Computed values

| Compound | Space group | System | Functional | Remark | Result |
|---|---|---|---|---|---|
| (11-20) PdLaP surface | P6<sub>3</sub>/mmc | 4.2 Å thin film | r2SCAN | - | surface energy γ 1.3 J/m^2 |
| Sn<sub>2</sub>Ni | Fm-3m | neutral Ni vacancy (VNi), 24-atom cell, Ni-rich growth conditions | LDA | doubtful: it includes the strain energy of another functional's geometry | energy of formation 0.9 eV |
| Al<sub>2</sub>In<sub>3</sub>N<sub>3</sub>As<sub>2</sub> | Cm | neutral F at an interstitial site (F<sub>i</sub>), supercell size: 30 atoms | vdW-DF-cx | - | DOS within ~0.4 eV of E<sub>F</sub> 0.078 states/eV per atom |
| GaCuMg<sub>4</sub> | I422 | Ag substitutional on Mg (AgMg), 1-in-16 replacement | SevenNet-l3i5 (machine-learned potential) | - | ΔE<sub>sub</sub> -0.1 eV |